Simulation summary

Crystal; Space group; Case; Method; Result; lab value
rhombohedral iron(III) fluoride; -; -; HSE06 hybrid DFT; formation enthalpy -2.69 eV/atom; formation enthalpy = -1042 kJ/mol (298 K)
ZnHf2O5; Pca2_1; -; r2SCAN meta-GGA; formation enthalpy -3.23 eV/atom; -
SrTl2; P63/mmc; -; r2SCAN meta-GGA; net magnetization 0.00 μB/atom; -
Ag2AlSn3Ge3; P-3m1; -; r2SCAN meta-GGA; volume per atom 24.9 Å3/atom; -
Cd3In4Se9; C2; light: sun, lifetime: 1, gap: HSE06, bands: semilocal; HSE06, with r2SCAN's spin-orbit correction; calculated bandgap of the PV cell absorber 1.57 eV; -
KCrN2; R32; double counting: following, bands: r2scan, kelvin: 600; r2SCAN+DMFT at 600 K; magnetic-ion contribution to the states at the poorer edge of the DMFT gap (0 if there is no gap or a wide band sets it) 0.00 %; -
Tm5OsTe4; I4/m; -; r2SCAN+rVV10; volume per atom 27.8 Å3/atom; -
Mn2GeWO6; P2_1/c; -; r2SCAN+U; formation enthalpy -1.94 eV/atom; -
Mo5N6; P6_3/mcm; -; r2SCAN meta-GGA; volume per atom 10.4 Å3/atom; -
CuAuSe; Cmcm; -; r2SCAN+rVV10; formation enthalpy -0.03 eV/atom; -
lithium selenide; I4/mmm; -; r2SCAN meta-GGA; net magnetization 0.00 μB/atom; -
Fe2Ni; I4/mmm; (103) surface; GGA-PBEsol; surface energy 2.61 J/m²; -